DFT results

PET-OMAD-S (machine-learned potential) gives hexagonal TiWAlC [P6$_3$mc, no. 186] a polycrystalline shear modulus in the Voigt-Reuss-Hill approximation of 114.8 GPa, a Young's modulus (Voigt–Reuss–Hill average) of 281.2 GPa, a second-order elastic constant C$_{11}$ of 306.0 GPa, a second-order elastic constant C$_{12}$ of 95.14 GPa, a second-order elastic constant C$_{13}$ of 106.3 GPa and a second-order elastic constant C$_{33}$ of 308.5 GPa.